HSE06 with spin-orbit coupling run on BiTaBr2F6 (C2) finished: CBM spin splitting (HSE06) = 780 meV, E_g (HSE06+SOC) = 3.19 eV, VB-edge spin splitting Δ_v from HSE06 = 138 meV, HSE06 lowest direct band gap minus fundamental band gap, both including spin–orbit coupling = 0.01 eV, valence-band-edge valley splitting calculated with HSE06 = 138 meV
HSE06 with spin-orbit coupling run on Tl2PbGeI6 (R3) finished: CBM spin splitting (HSE06) = 46 meV, Rashba parameter at the conduction band minimum (HSE06) = 0.86 eV Å, fraction of the CBM spin texture along a single axis (HSE06) = 50 %, HSE06 overall share of conduction-band-edge spins along a single axis = 50 %, valence-band-edge valley splitting calculated with HSE06 = 0.000 meV, HSE06 lowest direct band gap minus fundamental band gap, both including spin–orbit coupling = 0.00 eV